Calculated properties

compound & symmetry & method & result \\
\hline
orthorhombic CuMnSb$_{2}$Se$_{5}$ & Cmc2$_{1}$ & r²SCAN+rVV10 & bulk modulus 29 GPa \\
rhombohedral BaMgCuGa & R3m & r2SCAN & first-neighbor distance r(Mg–Cu) 2.63 Å; first-neighbor distance r(Mg–Ga) 2.71 Å; first-neighbor distance r(Ba–Cu) 3.17 Å \\
tetragonal CeOCl & P4/nmm & r²SCAN+U shifted to the HSE06 gap & refractive index in the long-wavelength limit 1.94; electronic contribution to the dielectric constant 3.78; refractive index at a wavelength of 589 nm 1.97; long-wavelength birefringence 0.034; refractive-index anisotropy at 589 nm 0.036; Abbe number 45 \\
triclinic C$_{10}$H$_{16}$N$_{4}$O$_{8}$P$_{2}$ & P$\bar{1}$ & r²SCAN+rVV10 & a-axis hole effective mass 3.0 m_e \\